Simulation summary

transition-state theory on optB88-vdW//r2SCAN+rVV10 gives the reaction O-[C3H9Si]* + Hf(NMe2)4 → O-Hf(NMe2)3* + [C3H9Si]NMe2 (Hf(NMe2)4 = tetrakis(dimethylamido)hafnium) at a full inhibitor layer of (dimethylamino)trimethylsilane (bound by SiMe3(NMe2) + H* → SiC3H9* + C2H7N; 3.1 per nm²) on HfO$_2$($\bar{1}$11) (monoclinic, hydroxylated, terminal OH 2.3/nm², bridging OH 2.3/nm²) (cell footprint 1.31 nm², gas pressure set to 10 Pa) (remark: not checked against measurements; from a constrained structure, not a true saddle; with estimated vibrations) an Arrhenius activation energy of the surface reaction starting from the adsorbed state at 250 °C of 3.64 eV, a log10[k(250 °C)/s⁻¹] for the adsorbed precursor state reacting of -28.5 and a lg of the reactive collision probability at the surface at 250 °C of -40.1.
rev-vdW-DF2//r2SCAN+rVV10 gives the reaction [C2H6N]* + Ru(acac)2(CO)2 → [C2H6N]Ru(acac)2(CO)* + CO (Ru(acac)2(CO)2 = bis(acetylacetonato)dicarbonylruthenium) at a full inhibitor layer of bis(dimethylamino)dimethylsilane (bound by SiMe2(NMe2)2 → SiC4H12N* + C2H6N*; 1.1 per nm²) on clean TiN(100) (1.78 nm² periodic slab model) (remark: not checked against measurements) an overall energy change of reaction from isolated reactants to isolated products of 1.67 eV.
transition-state theory on optB88-vdW//r2SCAN+rVV10 predicts that tricarbonyl(trimethylenemethane)ruthenium adsorbed on a full inhibitor layer of (dimethylamino)dimethyl(octyl)silane (bound by SiMe2(nOct)(NMe2) + H* → SiC10H23* + C2H7N; 2.8 per nm²) on amorphous SiO$_2$ film surface with an areal OH density of 4.1/nm² (1.45 nm² periodic slab model) (remark: not checked against measurements; one patch of a glass that a learned potential made; the slab has a lower form; with estimated vibrations) has an activation energy for molecular desorption from the Arrhenius equation at 250 °C of 0.94 eV, a base-10 logarithm of the rate constant for desorption of the intact molecule in s⁻¹ at 150 °C of 6.4, a base-10 logarithm of the rate constant for desorption of the intact molecule in s⁻¹ at 250 °C of 8.5 and a base-10 logarithm of the rate constant for desorption of the intact molecule in s⁻¹ at 350 °C of 10.0.
transition-state theory on r2SCAN+rVV10 predicts that (2,4-dimethylpentadienyl)(ethylcyclopentadienyl)ruthenium adsorbed on a full inhibitor layer of acetylacetone (enol) (bound by Hacac → C5H7O2* + ½ H2; 2.7 per nm²) on pristine Cu(111) (cell footprint 1.48 nm², gas pressure set to 10 Pa) (remark: not checked against measurements; with estimated vibrations) has a log10 of the equilibrium site occupancy (fraction of sites) by the intact molecule at 250 °C, neglecting reactions of -8.9.
transition-state theory on optB88-vdW//r2SCAN+rVV10 gives tetrakis(tert-butoxo)hafnium adsorbed on a full inhibitor layer of butanethiol (bound by BuSH → C4H9S* + ½ H2; 6.1 per nm²), less one molecule per cell, on pristine W(110) (cell footprint 1.48 nm², gas pressure set to 10 Pa) (remark: not checked against measurements; the reference layer relaxed to a lower form; with estimated vibrations) a log10 of the equilibrium site occupancy (fraction of sites) by the intact molecule at 250 °C, neglecting reactions of -5.0.
optB88-vdW//r2SCAN+rVV10 predicts that the reaction Ru(acac)2(CO)2 → Ru(acac)2(CO)* + CO* (Ru(acac)2(CO)2 = bis(acetylacetonato)dicarbonylruthenium) at a full inhibitor layer of bis(dimethylamino)dimethylsilane (bound by SiMe2(NMe2)2 → SiC6H17N2* + ½ H2; 1.9 per nm²) on pristine Ru(0001) (1.57 nm² periodic slab model) (remark: not checked against measurements; the inhibitors move aside, over an unknown barrier) has a reaction energy to the adsorbed products, relative to the separated reactants of -0.32 eV.